Calculated properties

DD-r2SCAN + one-dimensional multiphonon theory with HSE06 coupling run on α-alumina (#167), Al-site Ir (Ir_Al), μ_tot(q = -2) = 2 μB, μ_tot(q = -3) = 1 μB (remark: one charge is never the lowest (negative U); the spin is unsure; one vibration describes it poorly; such values missed their lab check badly, and real capture can be far faster) finished: electron-capture cross section of the -2 charge state at 300 K, direct multiphonon process = 1.6e-24 cm²
harmonic transition-state theory on RPBE//rev-vdW-DF2 run on NiCl(ads) + H(ads) → Ni(ads) + HCl(ads) on Si-terminated NiSi2(111) (remark: the path may rise further; only an estimate, as no saddle converged) finished: common logarithm of the rate constant of the forward reaction in s⁻¹ per site, at 200 °C and unit coverages = 1.4, common logarithm of the rate constant of the forward reaction in s⁻¹ per site, at 300 °C and unit coverages = 3.5, common logarithm of the rate constant of the forward reaction in s⁻¹ per site, at 400 °C and unit coverages = 5.0, log₁₀(k_−1/s⁻¹), reverse step, per site with θ = 1 for each reacting adsorbate, T = 300 °C = 10.7
transition-state theory on optB88-vdW//r2SCAN+rVV10 run on a-Si3N4 with 4.3 NH2/nm² and 4.3 NH/nm², methoxo(methyl)bis(methylcyclopentadienyl)hafnium adsorbed, 1.16 nm² supercell, gas pressure 10 Pa (remark: not checked against measurements; one patch of a glass that a learned potential made; the slab has a lower form) finished: log10 of the equilibrium fractional coverage by the intact molecule at 250 °C, ignoring reactions = -4.8
transition-state theory on rev-vdW-DF2//r2SCAN+rVV10 run on amorphous SiO2 with 4.1 OH/nm², reaction O-H* + HfCl4 → O-HfCl3* + HCl at a full inhibitor layer of benzotriazole (bound by benzotriazole + OH* → C6H4N3* + H2O; 2.1 per nm²), 1.45 nm² supercell, gas pressure 10 Pa (remark: not checked against measurements; one patch of a glass that a learned potential made; the slab has a lower form; with estimated vibrations) finished: kB T² d ln k/dT for the reaction from the adsorbed state at 250 °C = 0.80 eV, log10 k_fwd (k_fwd in s⁻¹, adsorbed reactant) at 250 °C = 5.4, log10 of the reaction probability per impingement at T = 250 °C = -3.3
HSE06 on r2SCAN geometries run on amorphous phase of In-Ga-Zn-O with 4:1:1 cation stoichiometry, H atom (neighbours Zn at 1.99 Å (which has 4 O), In at 2.21 Å (4 O); nearest O at 2.35 and 2.38 Å) with the most spin in its sphere at interstitial H (charge 0; as H on metal; nearest metals Zn at 2.0 Å, In at 2.2 Å, Zn at 2.6 Å, In at 2.8 Å and In at 3.1 Å) (remark: a learned potential made the glass; the structure isn't a minimum in HSE06; this form is never the stable one in HSE06) finished: one-third of the trace of the ¹H hyperfine tensor = 1116 MHz, A_min(¹H) (hyperfine principal value of smallest magnitude) = 1113 MHz, ¹H A-tensor principal value (middle by absolute value) = 1115 MHz, principal value of A(¹H) with the largest magnitude = 1120 MHz
B2GP-PLYP-D3(BJ)//ωB97X-D3(BJ) run on gas-phase ion-pair formation e⁻ + Rh(MeCp)(C2H4) → Rh(MeCp)⁻ + C2H4⁺ + e⁻ (remark: not checked against measurements) finished: thermodynamic threshold energy at 0 K = 11.93 eV
PBEsol on rescaled r2SCAN geometries (VASP) run on ruthenium (#225), Ru-site Nb at the (111) ISF, vs. its position in the bulk host (remark: not checked against measurements) finished: segregation energy in a hexagonally stacked layer 1.1 Å from the fault centre = 0.171 eV, site energy ΔE in a cubic (ABC) stacking environment, 3.2 Å from the central plane of the planar defect = 0.029 eV, site energy ΔE in a cubic (ABC) stacking environment, 5.4 Å from the central plane of the planar defect = -0.046 eV
rev-vdW-DF2 run on pseudomorphic Pd on W(100) (remark: the same calculation in r2SCAN+rVV10 missed its lab check on wetting) finished: differential formation energy per atom of monolayer 1, unstrained bulk metal reference (wetting if negative) = -1.13 eV, film growth energy per atom for monolayer 2, referenced to the relaxed bulk metal = -0.27 eV, film growth energy per atom for monolayer 3, referenced to the relaxed bulk metal = 0.23 eV, change in surface free energy from the first ML at 0 K, with the metal chemical potential set to the bulk metal = -1.81 J/m2, binding energy per atom of the first monolayer relative to free atoms (positive = bound) = 5.16 eV, subsurface burial energy of the first monolayer, per atom (negative if burial is favored) = 2.36 eV
harmonic transition-state theory on r2SCAN+rVV10//rev-vdW-DF2 run on the reaction Mo(C6H6)(NH3)* → Mo(NH3)* + C6H6* on Mo/N-terminated β-Mo2N(001) (remark: the same calculation in rev-vdW-DF2 missed its lab check on barriers; close to its periodic image, so may depend on the cell's size) finished: log10 of the forward rate constant in s⁻¹ at 200 °C = 3.7, log10 of the forward rate constant in s⁻¹ at 300 °C = 5.4, log10 of the forward rate constant in s⁻¹ at 400 °C = 6.7
ωB97M-V/SMD//B3LYP-D4 with no outer waters run on aqueous species Cu(C4H5O6)(H2O)5⁺, octahedral, doublet, ligand bound by 1 carboxyl O, protonated at alcohol O ×2 and carboxyl O; ligand, in any protonation state: L-tartrate finished: highest occupied MO energy = -10.266 eV, lowest unoccupied molecular orbital (LUMO) energy (state may be diffuse) = -0.842 eV, continuum-model energy of solvation = -372.7 kJ/mol, total dipole moment (COM origin) = 16.60 D
HSE06 on r2SCAN geometries run on a-Ga-Zn-O (cation ratio Ga:Zn = 1:1), O atom (neighbours Ga at 1.85 Å (which has 3 O), Zn at 1.88 Å (3 O), Zn at 1.92 Å (4 O); 3.3 Å from the defect) at an O vacancy (charge +1; the missing O was bonded to 3 Ga; nearest metals Ga at 1.9 Å, Ga at 2.3 Å, Zn at 2.8 Å, Ga at 3.0 Å and Zn at 3.4 Å) (remark: a learned potential made the glass; this form is never the stable one in HSE06) finished: integrated s spin density within the atom's PAW sphere = 0.007 electrons, on-site p spin magnetisation within the PAW radius = 0.048 electrons
PBEsol ΔSCF on r2SCAN geometries run on TiN(001)/a-ZrO2/TiN(001) stack with 5.2 extra O atoms per nm², N atom (bonded to 5 Ti at 1.98 to 2.44 Å; 2.7 Å from the defect's centre; in the electrode's outer plane) at interstitial O (1.9 Å into the amorphous ZrO2 from the electrode's outer plane) in a stack (remark: atoms' shifts narrowly missed their lab check; one small model of the interface; includes a wider rearrangement of the stack) finished: N 1s binding energy shift with respect to the same atom without the defect = -0.27 eV, initial-state contribution to the N 1s core-level shift relative to the same atom without the defect = -0.24 eV, N 1s chemical shift due to final-state effects, relative to the same atom in the defect-free system = -0.03 eV
r2SCAN molecular dynamics run on bare Cu(111) slab, one impact of a neutral 35 eV Ar atom, incident along the normal, on a line that passes 0.71 Å from Cu at the top and 1.90 Å from Cu at the top, slab at 0 K (remark: one trajectory, not a mean) finished: max. Ar depth relative to the highest host atom (positive below, negative above) = -0.74 Å, distance of closest approach between the projectile and any Cu atom = 1.38 Å, maximum Cu recoil energy in the slab = 17.77 eV
transition-state theory on HSE06-D3(BJ)//r2SCAN+rVV10 with a CCSD(T) cluster correction run on otherwise H-covered Si(001)-2×1, reaction Cl* + H* → HCl(g) (recombinative desorption) at neighbouring atoms of two dimers in one row (Si-Cl and Sn-H), 2.36 nm² cell (remark: r2SCAN+rVV10 missed its lab check on barriers; the products lie above the transition state; the saddle may be that of another motion) finished: log10 of k in 1/s for the activated step at a temperature of 400 °C = -3.0, log10 of k in 1/s for the activated step at a temperature of 600 °C = 1.1, log10 of k in 1/s for the activated step at a temperature of 800 °C = 3.6, log10 of k in 1/s for the activated step at a temperature of 1000 °C = 5.3
RPBE + transition-state theory with r2SCAN vibrations run on palladium monosilicide (#62), at stoichiometry (remark: the same calculation in r2SCAN missed its lab check on diffusion in compounds; a lower path may exist) finished: diffusion activation energy Q of Si in the c direction at 300 °C (net atomic transport, not tracer) = 1.77 eV, log10 of the mass-transport (non-tracer) diffusion coefficient of Si along the c axis in cm²/s at 100 °C = -25.1, log10 of the mass-transport (non-tracer) diffusion coefficient of Si along the c axis in cm²/s at 300 °C = -16.8, log10 of the mass-transport (non-tracer) diffusion coefficient of Si along the c axis in cm²/s at 400 °C = -14.4
r2SCAN+rVV10 on rescaled r2SCAN geometries run on Rh (Fm-3m), interstitial F, under 1 bar each of HF and H2, if no compound forms (remark: not checked against measurements) finished: log10 of the equilibrium concentration of dissolved F in atoms per host atom at 100 °C = -74.9, log10 of the equilibrium concentration of dissolved F in atoms per host atom at 400 °C = -43.6, log10 of the equilibrium concentration of dissolved F in atoms per host atom at 800 °C = -29.0
PW6B95-D3(BJ)//ωB97X-D3(BJ) run on gas-phase ligand exchange between CuCl and SiH(CH3)3 to form CuH and SiCl(CH3)3 (remark: not checked against measurements) finished: ΔrH(298 K) = 5.6 kJ/mol
optB88-vdW//rev-vdW-DF2 run on CH3NCCH2 adsorbed on Al-terminated RuAl(100) (remark: the same calculation in rev-vdW-DF2 missed its lab check) finished: ΔE_ads (negative for stable adsorption) = -2.58 eV, reaction energy to form it from the gases CH4, NH3 and H2 = 2.45 eV
r2SCAN+rVV10//rev-vdW-DF2 run on the reaction SiH2N(CH3)2* → N(CH3)2* + SiH2* on Mo(111) (remark: not checked against measurements) finished: energy change of the surface reaction, each species adsorbed on its own = -0.13 eV
ωB97M-V//ωB97X-D3(BJ) run on gaseous InCpMe⁺, cation of: (cyclopentadienyl)(methyl)indium finished: ground-state 2S + 1 value = 1
HSE06 ΔSCF on r2SCAN geometries run on amorphous phase of In-Ga-Zn-O with 1:3:2 cation stoichiometry, O atom (of a hydroxyl; neighbours Zn at 2.04 Å (which has 4 O), In at 2.13 Å (5 O), Zn at 2.36 Å (5 O); H at 0.971 Å; 0.97 Å from the defect) at interstitial H (charge +1; as a hydroxyl; nearest metals Zn at 2.4 Å, Zn at 2.5 Å, In at 2.6 Å, Zn at 2.7 Å and Zn at 3.0 Å) (remark: a learned potential made the glass; without the cell's charged background, about 0.2 eV higher per unit of positive charge) finished: ΔBE(O 1s) relative to the O mean in the defect-free film = 1.27 eV
DD-PBE0 run on diffusion of the Ge interstitial or interstitialcy along the Σ5 (210)[001] symmetric tilt grain boundary in diamond-cubic Si, charge 0 (remark: not checked against measurements) finished: migration barrier along [001] = 0.76 eV, migration barrier along [1-20] = 1.01 eV, lowest activation energy for migration along the boundary minus that in the bulk = 0.21 eV, migration barrier in the easiest direction minus the bulk's, plus the segregation energy = -1.15 eV
DFT-HSE06 run on near-interfacial V_O defect containing 2 added F atoms, a-HfO2 on a-InGa3Zn2O8, z = 6.3 Å into amorphous InGa3Zn2O8, with z = 0 at interface 1 (remark: one site in one model; not checked against measurements) finished: E_bind (>0 if bound) with respect to 2 separate F_i at 5.4 Å inside a-InGa3Zn2O8, EF at the a-InGa3Zn2O8 conduction-band minimum = 1.91 eV
r2SCAN+rVV10 run on tetragonal HfO2:Sc,Nb (P42/nmc, 3.12% Sc and 3.12% Nb relative to all cations), fully relaxed Hf30ScNbO64 supercell, one special quasi-random structure finished: average QTAIM atomic charge of Sc = 2.14 e, average QTAIM atomic charge of Hf = 2.74 e, average QTAIM atomic charge of Nb = 2.85 e, average QTAIM atomic charge of O = -1.36 e
LAK ΔSCF on r2SCAN geometries run on amorphous InGaZnO4 of low density (5.53 g/cm³), O atom (neighbours Ga at 1.89 Å (which has 4 O), Zn at 1.89 Å (3 O), Zn at 2.08 Å (4 O), In at 2.28 Å (5 O); 2.64 Å from the defect) at an O vacancy holding one H (charge +1; as H on metal; the missing O was bonded to 2 In and 1 Zn; nearest metals In at 2.1 Å, In at 2.1 Å, Zn at 2.7 Å, Zn at 3.6 Å and Zn at 3.6 Å) (remark: not checked against measurements; a learned potential made the glass; without the cell's charged background, about 0.2 eV higher per unit of positive charge) finished: ΔBE(O 1s) relative to the O mean in the defect-free film = 0.63 eV
r2SCAN+rVV10 run on anatase TiO2 with 1 Sc for Ti and 1 interstitial Li in 8 formula units, lowest arrangement found, stress-free, space group P1 (remark: not checked against measurements) finished: smallest lattice constant = 3.820 Å, intermediate unit-cell dimension = 3.851 Å, length of the longest cell axis = 9.491 Å, formula-unit volume = 34.91 Å³, greatest distance of any atom from its ideal site = 0.40 Å
PBE0-D3(BJ) run on gas-phase reaction TiCl3(NHiPr) → TiHCl3 + HN=CMe2 (remark: not checked against measurements; the saddle lies below the separated products) finished: one-step enthalpic barrier at 298 K = 173.1 kJ/mol, single-step entropy of the transition state relative to the reactants at 298 K and 1 bar = -6 J/(mol K)
optB88-vdW//r2SCAN+rVV10 run on bare C54-TiSi2(001), reaction Hacac → C5H7O2* + H* (by C-H scission, with further changes of bonds; Hacac = acetylacetone (enol)), 1.57 nm² cell (remark: not checked against measurements; other bonds change too; the slab has a lower form) finished: ΔE, separated reactants → adsorbed products = -1.11 eV
DFT (LDA) run on polar orthorhombic (Pca21) HfO2 with Er on 6.25% of the cation sites and compensating vacancies on 1.56% of the O sites, (001) film at +2% biaxial strain, one quasi-random Hf30Er2O63 cell (remark: not checked against measurements; 4f levels left out) finished: calculated Eg (counting any defect levels) = 3.37 eV
PBE0-D3(BJ)/SMD//B3LYP-D4 with no outer waters run on [Mo(H2O)6]³⁺(aq) + Cl⁻(aq) ⇌ [MoCl(H2O)5]²⁺(aq) + H2O (remark: the same calculation in ωB97M-V/SMD missed its lab check; the method's mean absolute error on like measurements is 8.8 log units) finished: log10 of the association constant at 25 °C = 12.7
r2SCAN+rVV10 run on isolated slab with 8 metal-atom layers built from bulk ferroelectric Pca21 ZrO2 in the (101) orientation, polarization along c, per 37 Å² cell: 2 H2O on each side, 1 H⁺ removed from the positive side and added to the negative side (remark: not checked against measurements) finished: vertical distance from cation layer 7 to cation layer 8, counted from the surface with positive bound charge = 1.785 Å
RPBE-D3//r2SCAN+rVV10 run on acetic acid adsorbed on a free monolayer of h-BN, molecular adsorption, coverage 0.74 nm⁻² (remark: not checked against measurements) finished: binding energy to the surface (negative if bound) = -0.27 eV